First-principles data

| crystal | symmetry | method | result |
|---|---|---|---|
| monoclinic Co₃Pd₈ | C2/m | EAM (force field) | Voigt–Reuss–Hill shear modulus 58.66 GPa; Hill-averaged Young's modulus 160.3 GPa; VRH Poisson's ratio 0.366; longitudinal wave velocity of the polycrystalline aggregate 4.990 km/s; polycrystalline shear wave velocity 2.292 km/s; θ_D from elastic constants 319.8 K |
| tetragonal CsClF | I4/mmm | PBEsol+D3 | Voigt–Reuss–Hill shear modulus 8.06 GPa; Hill-averaged Young's modulus 21.46 GPa; elastic stiffness coefficient c11 28.22 GPa; elastic stiffness coefficient c12 16.37 GPa; elastic stiffness coefficient c13 12.57 GPa |
| tetragonal VAg₈ | I4/mmm | PET-OMat-S (machine-learned potential) | Voigt–Reuss–Hill shear modulus 22.73 GPa; Hill-averaged Young's modulus 62.61 GPa; elastic stiffness coefficient c11 121.3 GPa; elastic stiffness coefficient c12 55.90 GPa; elastic stiffness coefficient c13 79.03 GPa; elastic stiffness coefficient c33 93.74 GPa |
| Nb2GaSn3 | Fdd2 | PET-MAD-S 1.6 (machine-learned potential) | Voigt–Reuss–Hill shear modulus 36.94 GPa; Hill-averaged Young's modulus 97.24 GPa; VRH Poisson's ratio 0.316; longitudinal wave velocity of the polycrystalline aggregate 4.207 km/s; polycrystalline shear wave velocity 2.181 km/s; θ_D from elastic constants 260.2 K |